Compound & Space group & Case & Method & V/N [Å3/atom] \\
\hline
Al1 Bi2 O6 Ru1 & R-3 & ε$_{biax}$ = +1.5% in the (0001) plane & DFT-r2SCAN & 11.9 \\